| crystal | space group | functional | remark | result |
|---|---|---|---|---|
| Pd5Se2 | C2/c | r2SCAN | - | average volume per atom 16.4 Å^3/atom |
| LaYNi2Ga2 | P-3m1 | r2SCAN | - | optical reflectivity R at 450 nm 48 %; optical reflectivity R at 550 nm 51 %; optical reflectivity R at 633 nm 59 %; optical reflectivity R at 650 nm 59 % |
| Sr5PdP | P21/m | r2SCAN+rVV10 | - | stiffness coefficient c46 -2.4 GPa |
| Pd2SI2 | I41/amd | r2SCAN+rVV10 | - | Bader partial charge averaged over Pd sites 0.30 e; Bader partial charge averaged over S sites -0.40 e; Bader partial charge averaged over I sites -0.10 e |
| CN2O2Sc6 | C2/m | r2SCAN | - | average volume per atom 12.7 Å^3/atom |
| CaMnNb2N4 | Cmcm | r2SCAN | - | N(EF) 0.061 per eV per atom |
| Ag4BaIn2 | I4/mcm | r2SCAN | - | real relative permittivity (n² − k²) at 633 nm -1.8; ε″(633 nm) 13 |
| MgZnMnF6 | P-31c | r2SCAN+U | - | net magnetic moment μ 0.00 Bohr magnetons per atom |
| CuEu2Ge4O12 | P-1 | r2SCAN+U | - | n(Ge 4s) per atom summed over filled states 0.5; occupied Ge 4s band center relative to the valence band maximum -7.61 eV; n(Ge 4p) per atom summed over filled states 1.0; occupied Ge 4p band center relative to the valence band maximum -4.41 eV; n(O 2p) per atom summed over filled states 5.0; occupied O 2p band center relative to the valence band maximum -2.65 eV |
| Fe14GeMn | Cmmm | r2SCAN | - | volume scaling exponent of the magnetic moment 0.83; bulk modulus under hydrostatic loading 144 GPa |
| RhScZnZr | P4mm | r2SCAN | metallic, and in good metals electrons carry most of the heat | B/G ratio 3.14; speed of longitudinal sound waves 4.89 km/s; sound velocity vT (shear mode) 2.31 km/s; mean sound velocity vm 2.60 km/s; characteristic Debye temperature Θ 297 K; amorphous limit of the lattice thermal conductivity 0.78 W/mK |
| AsErOZn | P4/nmm | r2SCAN | 4f levels left out | energy above the convex hull 0.0 meV/atom; ρ 8.01 g/cc |